When interstitial C near SiO2 on the (0001)/(000-1) faces of 4H-SiC, model 3 (0.6 Å deep in amorphous SiO2 (interface 2, C-face 4H-SiC(000-1)/SiO2), Q = +2: 1 C, 1 O, Q = -2: 1 C, 1 H, 1 O, 1 Si) is calculated with TASK (remark: one site in one model; one charge is only metastable; includes a wider rearrangement of the stack; a charge may be bound only by the small cell; the same calculation in HSE06 missed its lab check), the Et − Ev (0/-1), 4H-SiC is 3.53 eV.